DFT results

a free-standing (112) film of 8 cation layers cut from tetragonal (P42/nmc) ZrO2, indexed on a 3.6 × 3.6 × 5.2 Å cell, with 1 × (O replaced by NH) on each face per 37 Å² cell by HSE06 on r²SCAN+rVV10 geometries (remark: not checked against measurements; it may have no barrier to the lower form; sensitive to the arrangement of H; only metastable; the k-mesh can miss a band edge) => average ionization potential of the two surfaces 6.15 eV, electron affinity E_vac − EC (avg. of both sides) 1.92 eV, theoretical band gap Eg (counting any surface states) 4.23 eV
M-phase (P21/c) HfO2 (111) film with 8 layers of metal ions and vacuum on both sides, bare by r²SCAN+rVV10 (remark: the same calculation in HSE06 missed its lab check; the k-mesh can miss a band edge) => ionisation energy I from bulk Ev (mean of top and bottom faces) 7.39 eV
t-Hf0.5Zr0.5O2 (101) slab in vacuum (P42/nmc, 5 cation layers), indexed on a 3.6 × 3.6 × 5.2 Å cell, Hf and Zr in alternate planes, with 1 × (O replaced by 2 Cl) on each face per 45 Å² cell by r²SCAN+rVV10 (remark: not checked against measurements; the k-mesh can miss a band edge) => average ionization potential of the two surfaces 7.84 eV, electron affinity E_vac − EC (avg. of both sides) 3.91 eV, theoretical band gap Eg (counting any surface states) 3.94 eV
a free-standing (11-20) film of 14 cation layers cut from wurtzite (P63mc) ZnO, bare by r²SCAN+rVV10 (remark: the same calculation in HSE06 missed its lab check; the k-mesh can miss a band edge) => ionisation energy I from bulk Ev (mean of top and bottom faces) 6.25 eV
a free-standing (001) film of 3 cation layers cut from α-PbO2-type (Pbcn) GeO2, indexed on a 4.3 × 5.3 × 4.8 Å cell, bare by HSE06 on r²SCAN+rVV10 geometries (remark: this method missed its lab check; it may have no barrier to the lower form; only metastable; the k-mesh can miss a band edge) => ionisation energy I from bulk Ev (mean of top and bottom faces) 8.73 eV
freestanding anatase (I41/amd) TiO2 (112) slab with 4 cation layers, bare by r²SCAN+rVV10 (remark: the same calculation in HSE06 missed its lab check; the k-mesh can miss a band edge) => ionisation energy I from bulk Ev (mean of top and bottom faces) 8.16 eV
cubic MgO (110) slab model (rock salt, Fm-3m, 10 cation layers, no substrate), at -2% biaxial strain, bare by HSE06 on r²SCAN+rVV10 geometries (remark: not checked against measurements; the k-mesh can miss a band edge) => average ionization potential of the two surfaces 5.38 eV, electron affinity E_vac − EC (avg. of both sides) 1.87 eV, theoretical band gap Eg (counting any surface states) 3.51 eV
slab model of the orthorhombic Pca21 ZrO2 (100) surface (free-standing, 6 cation layers), polar axis c, 1×2 cell, bare, doped with 1 La for Zr and 1 interstitial H per 51 Å² cell, dopants in the outermost cation layer by r²SCAN+rVV10 (remark: not checked against measurements; the doped film is only metastable; the k-mesh can miss a band edge) => ionization energy of the surface near the dopants 6.68 eV, IP (far surface) 7.58 eV, electron affinity (E_vac − EC), near-dopant face 2.67 eV, χ (surface far from the dopants) 3.57 eV, theoretical band gap Eg (counting any surface states) 4.02 eV
isolated slab of 6 cation layers cleaved from bulk rutile SnO2 (P42/mnm) along the (100) plane, at -2% biaxial strain, bare by one-shot HSE06 on r²SCAN+rVV10 orbitals and geometries (remark: not checked against measurements; the k-mesh can miss a band edge) => average ionization potential of the two surfaces 9.34 eV
slab model of the orthorhombic Pca21 ZrO2 (001) surface (free-standing, 6 cation layers), polar axis c, 1×2 cell, with 2 × (OH⁻ added on the positive face and H⁺ added on the negative face), doped with 1 Sr for Zr and 1 O vacancy per 53 Å² cell, dopants in the outermost cation layer at the polarization's positive face by r²SCAN+rVV10 (remark: not checked against measurements; sensitive to the arrangement of H; the k-mesh can miss a band edge) => IP of the P+ surface 7.03 eV, IP (P⁻ surface) 5.54 eV, electron affinity E_vac − EC on the side with positive bound polarization charge 3.18 eV, electron affinity χ of the negatively poled surface 1.69 eV, theoretical band gap Eg (counting any surface states) 3.85 eV